Task: estimate the r²SCAN result for a (10-13) slab of SrNi3Ge2 (No. 194) (spin polarisation off).
Answer: work function 3.81 eV

Task: estimate the r²SCAN result for a (112) slab of Mn3Fe (No. 71).
Answer: work function 4.62 eV

Task: estimate the r²SCAN result for a (111) slab of A15 Nb3Pt (No. 223).
Answer: work function 3.86 eV

Task: estimate the r²SCAN result for the (310) surface of CoNi2AlSi5 (C2/c) (no spin).
Answer: work function 4.91 eV